DFT results

isolated neutral Na–Si diatomic system, vs. E_cm, classical scattering on the repulsive part of V(r), lowest state found
functional: scalar-relativistic PBE0
remark: not checked against measurements
MTCS at 100 eV: 2.35 Å²
MTCS at 300 eV: 1.33 Å²
MTCS at 1000 eV: 0.560 Å²
MTCS at 3000 eV: 0.222 Å²

isolated neutral C–Hg diatomic system, vs. E_cm, classical scattering on the repulsive part of V(r), lowest state found
functional: scalar-relativistic r²SCAN
remark: not checked against measurements
MTCS at 100 eV: 2.84 Å²
MTCS at 300 eV: 1.70 Å²
MTCS at 1000 eV: 0.856 Å²
MTCS at 3000 eV: 0.397 Å²

isolated neutral S–Pt diatomic system, vs. E_cm, classical scattering on the repulsive part of V(r), lowest state found
functional: scalar-relativistic PBE0
remark: not checked against measurements
MTCS at 100 eV: 3.96 Å²
MTCS at 300 eV: 2.56 Å²
MTCS at 1000 eV: 1.39 Å²
MTCS at 3000 eV: 0.712 Å²

isolated neutral Cl–Kr diatomic system, vs. E_cm, classical scattering on the repulsive part of V(r), lowest state found
functional: scalar-relativistic Hartree-Fock
remark: not checked against measurements
MTCS at 100 eV: 4.17 Å²
MTCS at 300 eV: 2.42 Å²
MTCS at 1000 eV: 1.14 Å²
MTCS at 3000 eV: 0.545 Å²

an isolated pair of neutral Ni and Sn atoms, lowest electronic state found, classical scattering by the repulsive part of the potential, by centre-of-mass energy
functional: scalar-relativistic ωB97M-V
remark: not checked against measurements
MTCS at 100 eV: 4.34 Å²
MTCS at 300 eV: 2.77 Å²
MTCS at 1000 eV: 1.49 Å²
MTCS at 3000 eV: 0.799 Å²

isolated neutral Cs–Hf diatomic system, vs. E_cm, classical scattering on the repulsive part of V(r), lowest state found
functional: scalar-relativistic LDA
remark: not checked against measurements
MTCS at 100 eV: 5.90 Å²
MTCS at 300 eV: 3.73 Å²
MTCS at 1000 eV: 2.11 Å²
MTCS at 3000 eV: 1.19 Å²

isolated neutral He–O diatomic system, vs. E_cm, classical scattering on the repulsive part of V(r), lowest state found
functional: scalar-relativistic CCSD(T)
remark: not checked against measurements
MTCS at 100 eV: 0.546 Å²
MTCS at 300 eV: 0.258 Å²
MTCS at 1000 eV: 0.0832 Å²
MTCS at 3000 eV: 0.0214 Å²

isolated neutral Ge–Hg diatomic system, vs. E_cm, classical scattering on the repulsive part of V(r), lowest state found
functional: scalar-relativistic MP2
remark: not checked against measurements
MTCS at 100 eV: 4.83 Å²
MTCS at 300 eV: 3.17 Å²